DFT results

| formula | case | method | remark | reacting O–Si bond distance at the saddle point [Å] | reacting C–N bond distance at the saddle point [Å] | reacting Si–N bond distance at the saddle point [Å] |
|---|---|---|---|---|---|---|
| amorphous Si3N4 with surface densities of 4.3 NH2 and 4.3 NH per nm² | reaction Mo(CO)6 → MoC6O6(NH2)* (in which the surface's Si-N bond parts, with what it took from the surface in brackets) at a full inhibitor layer of 1,2,4-triazole (bound by triazole + NH2* → C2H2N3* + NH3; 3.4 per nm²), 1.16 nm² cell | r²SCAN+rVV10 | one patch of a glass that a learned potential made; the slab has a lower form | 2.23 | 1.50 | 1.94 |